Computed values

| compound | case | theory | remark | initial-state Ga 1s core-level binding energy shift relative to the Ga average in the defect-free film [eV] | Ga 1s BE shift (initial state only, same atom, defective minus pristine) [eV] |
|---|---|---|---|---|---|
| amorphous oxide of Ga and Zn in the atomic ratio 2:1 | Ga atom (bonded to 5 O; 3.55 Å from the defect) at an O vacancy holding one H (charge +1; as H on metal; the missing O was bonded to 2 Ga and 2 Zn; nearest metals Zn at 1.9 Å, Ga at 1.9 Å, Zn at 2.4 Å, Ga at 2.4 Å and Zn at 3.4 Å) | DFT-r2SCAN | not checked against measurements; a learned potential made the glass; without the cell's charged background, about 0.2 eV higher per unit of positive charge; with the core hole its sign may differ | -0.18 | 0.16 |
| amorphous oxide of In and Ga in the atomic ratio 1:2 | Ga atom (bonded to 4 O; 3.63 Å from the defect) at interstitial H (charge -1; as a hydroxyl; nearest metals Ga at 2.4 Å, In at 2.7 Å, Ga at 2.8 Å, Ga at 3.1 Å and Ga at 3.2 Å) | DFT-r2SCAN | not checked against measurements; a learned potential made the glass; metals trap two of the electrons, and in HSE06 such forms are almost never as stable as charge +1; includes a lasting rearrangement of the glass; without the cell's charged background, about 0.2 eV higher per unit of positive charge; with the core hole its sign may differ | -0.20 | 0.00 |
| amorphous oxide of Ga and Zn in the atomic ratio 1:1 | Ga atom (bonded to 5 O; 3.95 Å from the defect) at interstitial H (charge -1; as a hydroxyl; nearest metals Zn at 2.4 Å, Ga at 2.5 Å, Ga at 2.6 Å, Zn at 2.7 Å and Ga at 3.0 Å) | DFT-r2SCAN | not checked against measurements; a learned potential made the glass; metals trap two of the electrons; includes a lasting rearrangement of the glass; without the cell's charged background, about 0.2 eV higher per unit of positive charge; with the core hole its sign may differ | 0.06 | 0.00 |
| amorphous oxide of In and Ga in the atomic ratio 1:5 | Ga atom (bonded to 5 O; 3.16 Å from the defect) at an O vacancy holding one H (charge +1; as H on metal; the missing O was bonded to 3 Ga; nearest metals Ga at 1.5 Å, Ga at 1.9 Å, Ga at 3.4 Å, Ga at 3.6 Å and Ga at 3.6 Å) | DFT-r2SCAN | not checked against measurements; a learned potential made the glass; includes a lasting rearrangement of the glass; without the cell's charged background, about 0.2 eV higher per unit of positive charge; with the core hole its sign may differ | 0.13 | -0.08 |
| amorphous oxide of Ga and Zn in the atomic ratio 5:1 | Ga atom (bonded to 4 O; to 5 O without the defect; 2.08 Å from the defect) at an O vacancy (charge +2; the missing O was bonded to 2 Ga and 1 Zn; nearest metals Ga at 2.0 Å, Ga at 2.1 Å, Zn at 2.5 Å, Ga at 3.6 Å and Zn at 3.7 Å) | DFT-r2SCAN | not checked against measurements; a learned potential made the glass; without the cell's charged background, about 0.2 eV higher per unit of positive charge; with the core hole its sign may differ | 0.59 | 0.60 |
| Ga₂O₃ in the amorphous state | Ga atom (bonded to 4 O; 3.77 Å from the defect) at an O vacancy holding one H (charge -1; as H on metal; the missing O was bonded to 3 Ga; nearest metals Ga at 1.4 Å, Ga at 1.7 Å, Ga at 2.1 Å, Ga at 3.1 Å and Ga at 3.5 Å) | DFT-r2SCAN | not checked against measurements; a learned potential made the glass; metals trap two of the electrons; without the cell's charged background, about 0.2 eV higher per unit of positive charge; with the core hole its sign may differ | 0.12 | 0.20 |
| amorphous oxide of In and Ga in the atomic ratio 1:1 | Ga atom (bonded to 6 O; 3.74 Å from the defect) at an O vacancy with one H 3.2 Å away (charge -1; as H on metal; the missing O was bonded to 3 In and 1 Ga; the metals nearest to the vacant site are Ga at 1.7 Å, In at 1.8 Å, In at 2.5 Å, Ga at 3.6 Å and Ga at 3.7 Å) | DFT-r2SCAN | not checked against measurements; a learned potential made the glass; metals trap two of the electrons, and in HSE06 such forms are almost never as stable as charge +1; without the cell's charged background, about 0.2 eV higher per unit of positive charge; with the core hole its sign may differ | 0.31 | 0.03 |
| amorphous phase of In-Ga-Zn-O with 2:3:1 cation stoichiometry | Ga atom (bonded to 4 O; 3.80 Å from the defect) at an O vacancy with one H 2.0 Å away (charge -1; as H on metal; the missing O was bonded to 1 In and 2 Ga; the metals nearest to the vacant site are In at 1.5 Å, Ga at 2.0 Å, Ga at 2.6 Å, Zn at 3.3 Å and Ga at 3.4 Å) | DFT-r2SCAN | not checked against measurements; a learned potential made the glass; it may ionize in a larger cell; metals trap two of the electrons, and in HSE06 such forms are almost never as stable as charge +1; without the cell's charged background, about 0.2 eV higher per unit of positive charge; with the core hole its sign may differ | 0.23 | 0.04 |
| amorphous In-Ga-Zn oxide (In:Ga:Zn = 1:4:1) | Ga atom (bonded to 5 O; to 4 O without the defect; 3.70 Å from the defect) at an O vacancy (charge 0; the missing O was bonded to 3 Ga; nearest metals Ga at 1.5 Å, Ga at 1.6 Å, Ga at 2.6 Å, Ga at 3.5 Å and Zn at 3.5 Å) | DFT-r2SCAN | not checked against measurements; a learned potential made the glass; with the core hole its sign may differ | -0.27 | -0.47 |
| amorphous phase of In-Ga-Zn-O with 1:3:6 cation stoichiometry | Ga atom (bonded to 5 O; 3.49 Å from the defect) at an O vacancy (charge +2; the missing O was bonded to 4 Zn; nearest metals Zn at 2.1 Å, Zn at 2.6 Å, Zn at 2.8 Å, Zn at 2.9 Å and Ga at 3.5 Å) | DFT-r2SCAN | not checked against measurements; a learned potential made the glass; without the cell's charged background, about 0.2 eV higher per unit of positive charge; with the core hole its sign may differ | -0.06 | 0.14 |